- Zr2Ag3 (space group P4/nmm), (105) surface: r2SCAN work function φ 3.99 eV
- La3Cu2 (space group I4/mmm), (001) surface: r2SCAN work function φ 2.99 eV
- Au4 Cd5 Rb2 (space group No. 69), (133)-oriented surface: r2SCAN work function φ 3.29 eV
- HfBe2 (space group P6/mmm), (11-22) surface: PBEsol work function φ 3.99 eV